First-principles data

We ran PBEsol ΔSCF on HSE06 geometries on a Si atom (bonded to 3 O at 1.61 to 1.64 Å and 1 Si at 2.38 Å; 1.1 Å from the defect's centre; 4.1 Å into the amorphous SiO2 from the interface) at an O vacancy (charge 0; 4.7 Å into the amorphous SiO2 from the interface) in a stack of SiO2/Si0.75Ge0.25(110) system with the in-plane lattice parameter fixed to that of Si (remark: atoms' shifts narrowly missed their lab check; one small model of the interface; the frozen core made Si's shifts 12% too large in test molecules) and found that its defect-induced shift in the Si 2p binding energy of the same atom is -0.61 eV, its Si 2p initial-state shift referenced to the same atom without the defect is -0.22 eV and its final-state (screening) contribution to the Si 2p binding energy shift relative to the same atom in the defect-free structure is -0.39 eV.

When a free pair of neutral silicon and cesium atoms (lowest electronic state found, spin-unrestricted) is calculated with scalar-relativistic r²SCAN, the net number of unpaired spins at a separation of 2 Å is 1, the net number of unpaired spins at a separation of 2.2 Å is 1, the net number of unpaired spins at a separation of 2.4 Å is 3, the net number of unpaired spins at a separation of 2.6 Å is 3 and the net number of unpaired spins at a separation of 2.8 Å is 3.

When NH3 adsorbed on the clean m-HfO2(001) surface (coverage 0.95 per nm², intact) is calculated with ωB97M-V//r²SCAN+rVV10 (remark: the surface is metastable, as it has a lower form), the energy of adsorption, negative when adsorption is favorable is -1.63 eV.

When interstitial hydrogen (H_i) diffusion in OsAl in No. 221 (no tunneling, under 1 bar of H2, as if the solution stayed dilute and no compound formed) is calculated with r²SCAN + harmonic transition-state theory (remark: not checked against measurements), the log₁₀ of the permeability Φ (atoms m⁻¹ s⁻¹) at 100 °C is 8.0, the log₁₀ of the permeability Φ (atoms m⁻¹ s⁻¹) at 400 °C is 13.1 and the log₁₀ of the permeability Φ (atoms m⁻¹ s⁻¹) at 800 °C is 15.5.

When O bound to the Al vacancy in PtAl2 in No. 225 (O next to 3 Al, one Pt atom moved from its own site to a site of Al) is calculated with r2SCAN, the Bader charge on O is -1.75 e and the O Bader volume is 15.1 Å³.

We ran PBEsol on the band of the antisymmetric N-C stretch of CH3 bonded to N (mixed with the rock of CH3 bonded to N; skeletal bend at Si bonded to C, two N and O; the lower in wavenumber of 2 such; one mode per cell) at the reacting site after the step O-H* + SiMe2(NMe2)2 → O-SiMe(NMe2)2* + CH4 on α-cristobalite SiO2(101) surface with 4.9 single silanol groups per nm² (1.6 nm² cell) (remark: not checked against measurements; the product may have lower forms; rough, from few k-points) and found that its infrared band strength per cell, summed over the two in-plane axes is 38 km/mol.

When a free-standing (112) slab, 0.44 nm thick, of NbP in No. 109 (4 atomic layers, unlike faces with the top one Nb-terminated, 300 K, current along [1-10]) is calculated with PBEsol on rescaled r²SCAN geometries (remark: not checked against measurements; very sensitive to the Fermi level), the width-normalised Sharvin conductance GSh/W is 0.366 G₀/nm, the ballistic conductance per unit area is 0.0653 ×10¹⁵ S/m², the ballistic conductance per unit area relative to bulk is 0.907 and the electrical conductivity normalized to the bulk value for the same constant relaxation time is 0.386.

When the reaction MoCl5 → MoCl4* + Cl* at a full inhibitor layer of (dimethylamino)trimethylsilane (bound by SiMe3(NMe2) + H* → SiC3H9* + C2H7N; 3.0 per nm²) on hydroxylated ZrO2(-111) in the monoclinic phase, with 4.5 bridging OH/nm² (1.33 nm² cell) is calculated with r²SCAN+rVV10 (remark: not checked against measurements; in the adsorbed product the ligand only bridges to the surface), the reaction energy before product desorption, relative to the separated reactants is -0.16 eV.

We ran optB88-vdW//rev-vdW-DF2 on NO adsorbed on W(110) (1.14 nm² cell) (remark: a forced packing, past saturation) and found that its mean energy of adsorption per adsorbed species at 18.4 nm⁻² (more negative = stronger binding, zero = unbound) is -1.81 eV.

When the reaction Mo(PhEt)* → Mo* + PhEt* on Mo(321) (PhEt: ethylbenzene) is calculated with optB88-vdW//rev-vdW-DF2 (remark: the same calculation in rev-vdW-DF2 missed its lab check; the barrier may be too low, as DFT didn't follow the whole path), the energy barrier for the surface reaction from the adsorbed initial state is 0.81 eV.

We ran transition-state theory on r²SCAN+rVV10 on tetrakis(dimethylamido)titanium adsorbed on a full inhibitor layer of butanethiol (bound by BuSH + OH* → C4H9S* + H2O; 2.7 per nm²) on amorphous TiO2 with 4.1 OH per 100 Å² of surface (1.46 nm² cell, gas at 10 Pa) (remark: not checked against measurements; one patch of a glass that a learned potential made; with estimated vibrations) and found that its log10(equilibrium coverage) of the molecularly adsorbed species at 250 °C, as a fraction of sites and with reactions neglected is -6.9.

When the reaction Mg-O + H2O → Mg-OH + H-O of one molecule with one Mg-O bond in a-MgSiO3 (lowest found in a search over such bonds) is calculated with r²SCAN+rVV10 (remark: barely checked against measurements; a learned potential made the glass; probably about 0.2 eV too low, to judge by coupled cluster on molecules; the search is unsure in glasses with a metal; the molecule may have easier ways to react; the attacked bond doesn't fully break), the reaction barrier measured from the free molecule and the empty glass is -0.87 eV.